compound & case & theory & remark & ν̃_harm of the band's lowest-wavenumber component [1/cm] & highest harmonic frequency in the band [1/cm] \\
\hline
otherwise hydrogen-covered silicon (110) face & band of the bend of SiH bonded to Ge and two Si (2 modes per cell) at the reacting site before the step Cl* + H* → HCl(g) (at two bonded surface atoms (Ge-Cl and Ge-H)), supercell cross-section 1.3 nm² & r2SCAN+rVV10 & - & 623 & 631 \\
α-cristobalite SiO2(101) with 4.9 single silanols per nm² & band of the symmetric C-H stretch of CH3 bonded to N (4 modes per cell) at the reacting site before the step O-Hf(C5H5)(NMe2)2* → O-HfH(C5H5)(NMe2)* + MeN=CH2 (earlier: HfCp(NMe2)3 binds at O-H and loses NMe2 as HNMe2), 1.6 nm² cell & r2SCAN+rVV10 & such values missed their lab check in r2SCAN+rVV10 & 2946 & 2952 \\